When gallium niobium oxide (GaNbO4) [P-4m2, #115] is calculated with MACE-MPA-0+D3(BJ) (machine-learned potential), the formation energy is -2.35 eV atom⁻¹.

When lead tin oxide (PbSnO3) [I4/m, #87] is calculated with MACE-MPA-0 (machine-learned potential), the formation energy is -1.51 eV atom⁻¹.

We ran PET-OMAD-S (machine-learned potential) on In4GaSb5 [I-4m2] and found that its formation energy is -0.08 eV atom⁻¹.

When ThCr2Si2-type LaPd2As2 is calculated with DFT (r2SCAN), the formation energy is -1.00 eV atom⁻¹.